{"formula": "gas-phase reaction Hf(CH3O)3Cp + Si(NH2)4 → Hf(CH3O)3(NH2) + Si(NH2)3(cyclo[CHCHCHCHCH])", "case": "second reactant: a molecular model of an amino group; surface modeled: silicon nitride", "xc": "PW6B95-D3(BJ)//ωB97X-D3(BJ)", "remark": "not checked against measurements; another of the model's groups binds in the highest saddle, which may lie too low", "transition-state enthalpy at 298 K (relative to the separated reactants, singlet path, step 1 of 2) [kJ/mol]": 82.1}
{"formula": "gas-phase oxidative addition of SiH4 to MoI4 to form MoH(SiH3)I4", "xc": "PW6B95-D3(BJ)//ωB97X-D3(BJ)", "remark": "the same calculation in ωB97M-V missed its lab check on activation energies; part of the path wasn't followed, so the barrier may be higher", "transition-state enthalpy at 298 K (relative to the separated reactants, singlet path) [kJ/mol]": 143.1}
{"formula": "oxidative addition Rh(acac)(g) + SiH2Cl2(g) → RhH(SiHCl2)(acac)(g)", "case": "acac: acetylacetonate", "xc": "PBE0-D3(BJ)//ωB97X-D3(BJ)", "remark": "the same calculation in ωB97M-V missed its lab check on activation energies; a ground state's spin is unsure", "transition-state enthalpy at 298 K (relative to the separated reactants, singlet path, step 2 of 2) [kJ/mol]": -197.7}
{"formula": "gas-phase insertion MoH2Cp2 + SiF2 → MoH(SiHF2)Cp2", "xc": "r2SCAN-D4//ωB97X-D3(BJ)", "remark": "the same calculation in ωB97M-V missed its lab check on activation energies; part of the path wasn't followed, so the barrier may be higher", "transition-state enthalpy at 298 K (relative to the separated reactants, singlet path) [kJ/mol]": -4.3}